Computed values

With PBE+U, we obtain for TlNiO3 (space group Pnma) a total magnetic moment per atom of 0.20 μB per atom. Calculations on Mn5FeSn2 (space group Amm2) with DFT (PBE) yield a total magnetic moment per atom of 1.29 μB per atom. With DFT (PBEsol), we obtain for a 2D sheet of VTe2 (on the lattice of MoTe2) a total magnetic moment per atom of 0.30 μB per atom. Calculations on CaMn3Ge4O12 (space group Im-3) with r2SCAN meta-GGA yield a total magnetic moment per atom of 0.25 μB per atom. Calculations on Fe2CoNi (space group Fm-3m) (at 6 GPa) with revPBE yield a total magnetic moment per atom of 1.96 μB per atom. Experiment gives CoMn2O4 (spinel) a saturation moment per atom of 0.014 μB (4 K). With DFT (PBEsol), we obtain for CoMn2O4 (space group Fd-3m) (remark: not the ground state; doubtful) a total magnetic moment per atom of 1.00 μB per atom. Calculations on TiPbCSn (space group P3m1) (at 4 GPa) with DFT-LDA yield a total magnetic moment per atom of 0.07 μB per atom. With PBE+U, we obtain for NaLiMn3O6 (space group C2) (+3% uniaxial strain along [100]) a total magnetic moment per atom of 0.45 μB per atom.